r2SCAN+rVV10 gives the (10-4) surface of Cu6Ga6Te5Se7 (P1) a surface formation energy of 0.57 J/m².

r2SCAN meta-GGA predicts that a (111)-oriented surface of fluorite-type cobalt disilicide (Fm$\bar{3}$m) (non-spin-polarized) has a surface formation energy of 1.67 J/m².

r2SCAN meta-GGA gives a (112)-oriented surface of Fe$_2$MnAl (I4/mmm) a surface formation energy of 1.90 J/m².

r2SCAN meta-GGA gives a (210)-oriented surface of BiIrSe (P2$_1$3) a surface formation energy of 0.97 J/m².

r2SCAN meta-GGA gives a (01$\bar{1}$1)-oriented surface of Th$_2$Ni$_{11}$Zn$_6$ (R$\bar{3}$m) (non-spin-polarized) a surface formation energy of 1.67 J/m².

r2SCAN meta-GGA predicts that the (001) surface of TiB4 (C2/m) has a surface formation energy of 2.15 J/m².

r2SCAN meta-GGA gives a (11$\bar{2}$0)-oriented surface of TiCoGe (P$\bar{6}$2m) a surface formation energy of 2.37 J/m².

DFT (PBEsol) predicts that the (110) surface of VPt8 (I4/mmm) has a surface formation energy of 2.07 J/m².